| formula | system | theory | remark | result |
|---|---|---|---|---|
| (100) face of TiN with no adsorbed species | one impact of a neutral 15 eV Ar atom, θ = 0°, aim point 0.1 Å from the topmost Ti, impact parameter 0.10 Å to an Ti at depth 0.2 Å and 0.10 Å to an N at depth 2.2 Å, T = 0 K, depth positive below the host's top atom, negative above | r²SCAN molecular dynamics | one trajectory, not a mean | nearest-neighbor distance of the projectile at t = 59.7 fs 2.87 Å; nearest-neighbor distance of the projectile at t = 79.3 fs 3.13 Å; nearest-neighbor distance of the projectile at t = 99 fs 3.12 Å; nearest-neighbor distance of the projectile at t = 115.8 fs 3.34 Å; nearest-neighbor distance of the projectile at t = 132.6 fs 3.82 Å; nearest-neighbor distance of the projectile at t = 152.3 fs 4.66 Å |
| bare monoclinic HfO2(-111) | one impact of a neutral 25 eV Xe atom, incident along the normal, on a line that passes 0.80 Å from O 1.2 Å below the top and 1.59 Å from Hf 1.2 Å below the top, slab at 0 K, depths below the host's highest atom, negative above it | r²SCAN molecular dynamics | one trajectory, not a mean | nearest-neighbor distance of the projectile at t = 1.3 fs 4.08 Å; nearest-neighbor distance of the projectile at t = 11.6 fs 3.58 Å; nearest-neighbor distance of the projectile at t = 22.3 fs 3.11 Å; nearest-neighbor distance of the projectile at t = 33 fs 2.74 Å; nearest-neighbor distance of the projectile at t = 43.9 fs 2.28 Å; nearest-neighbor distance of the projectile at t = 58 fs 2.12 Å |
| reconstructed variant of F-bearing amorphous Al2O3 | one impact of a neutral 15 eV Ar atom, polar angle 0°, aim offset 0.1 Å from the middle of the largest open gap between the top atoms, incoming line 0.39 Å from Al (1.4 Å below top) and 1.55 Å from O (0.9 Å below top), 0 K substrate, depths below the host's highest atom, negative above it | r²SCAN molecular dynamics | one trajectory, not a mean; a learned potential made the glass | nearest-neighbor distance of the projectile at t = 71.8 fs 2.81 Å; nearest-neighbor distance of the projectile at t = 92.3 fs 3.36 Å; nearest-neighbor distance of the projectile at t = 114.8 fs 3.63 Å |
| initially bare Si(100), with buckled dimers (p(2×2)), after adding 13.5 F per nm² | one impact of a neutral 25 eV He atom, incident along the normal, on a line that passes 0.72 Å from F 1.0 Å above the top and 1.81 Å from Si 0.2 Å below the top, slab at 0 K, depths below the host's highest atom, negative above it | r²SCAN molecular dynamics | one trajectory, not a mean | nearest-neighbor distance of the projectile at t = 0.4 fs 2.81 Å; nearest-neighbor distance of the projectile at t = 2.2 fs 2.19 Å; nearest-neighbor distance of the projectile at t = 4.1 fs 1.60 Å; nearest-neighbor distance of the projectile at t = 6 fs 1.11 Å; nearest-neighbor distance of the projectile at t = 8.6 fs 1.17 Å; nearest-neighbor distance of the projectile at t = 10.8 fs 1.74 Å |
| unterminated amorphous InGaZnO4 | one impact of a neutral 15 eV Ar atom, polar angle 0°, aim offset 0.1 Å from the middle of the largest open gap between the top atoms, incoming line 1.13 Å from O (1.8 Å below top) and 1.83 Å from Zn (2.4 Å below top), 0 K substrate, depths below the host's highest atom, negative above it | r²SCAN molecular dynamics | one trajectory, not a mean; a learned potential made the glass | nearest-neighbor distance of the projectile at t = 58 fs 2.20 Å; nearest-neighbor distance of the projectile at t = 87.4 fs 2.25 Å; nearest-neighbor distance of the projectile at t = 165.4 fs 2.80 Å; nearest-neighbor distance of the projectile at t = 228.4 fs 3.59 Å; nearest-neighbor distance of the projectile at t = 270.4 fs 4.26 Å |
| clean (110)-oriented molybdenum surface | one impact of a neutral 50 eV Ar atom, projectile launched 55° from the normal, aimed to miss one top-layer molybdenum atom by 1.28 Å and another by 1.59 Å, 0 K substrate, depths taken from the highest host atom, negative above it | r²SCAN molecular dynamics | one trajectory, not a mean | nearest-neighbor distance of the projectile at t = 0.8 fs 4.24 Å; nearest-neighbor distance of the projectile at t = 5 fs 3.81 Å; nearest-neighbor distance of the projectile at t = 9.2 fs 3.45 Å; nearest-neighbor distance of the projectile at t = 13.4 fs 3.18 Å; nearest-neighbor distance of the projectile at t = 17.6 fs 3.02 Å; nearest-neighbor distance of the projectile at t = 21.8 fs 2.65 Å |